Computed values

Formula & Space group & Functional & V/N [Å^3/atom] \\
\hline
HfPt2 & Cmcm & r2SCAN & 17.1 \\
SnRhU & P-62m & r2SCAN & 21.4 \\